Computed values

Calculations on an O atom (bonded to 2 In and 2 Ga; 3.05 Å from the defect) at interstitial H (charge -1; as H on metal; nearest metals In at 1.7 Å, Ga at 3.1 Å, Ga at 3.5 Å, Zn at 3.7 Å and Ga at 3.7 Å) in a-InGaZnO$_4$ (low density, 5.24 g/cc) with DFT (r2SCAN) (remark: not checked against measurements; a learned potential made the glass; usually not the lowest form at this charge; without the cell's charged background, about 0.2 eV higher per unit of positive charge; with the core hole its sign may differ) yield an initial-state oxygen 1s core-electron binding energy minus its mean value in the film without defects of 0.69 eV and an O 1s binding energy shift in the initial-state approximation, relative to the same atom without the defect of -0.43 eV.